{"compound": "dissociation of adsorbed CH₃CH₂OH into adsorbed CH₃CHOH and H on Rh(111) at an EtCp precoverage of 1.9 nm⁻²", "system": "1.57 nm² cell", "method": "RPBE//rev-vdW-DF2", "remark": "it binds differently on the clean surface; the clean surface's cell may differ in width", "energy of the transition state less that on the clean surface, both relative to the gas [eV]": 0.05}
{"compound": "reaction Ir(cod)(Cp)* → Ir(cyclo[CCH2CH2CHCHCH2CH2CH])(Cp)* + H* on Ir(111) precovered with 1.2 (Cp) per nm²", "system": "1.61 nm² cell, cod: 1,5-cyclooctadiene", "method": "rev-vdW-DF2", "remark": "this method missed its lab check on clean surfaces' barriers; it binds differently on the clean surface", "energy of the transition state less that on the clean surface, both relative to the gas [eV]": 0.50}
{"compound": "reaction Ru(C2H5)Cp(CO)2* → Ru(C2H4)Cp(CO)2* + H* on Ru(10-15) precovered with 1.8 (Cp) per nm²", "system": "1.69 nm² cell", "method": "rev-vdW-DF2", "remark": "this method missed its lab check on clean surfaces' barriers; the barrier may be far too high, as the path may not begin at the reactant's lowest pose; it binds differently on the clean surface", "energy of the transition state less that on the clean surface, both relative to the gas [eV]": 0.29}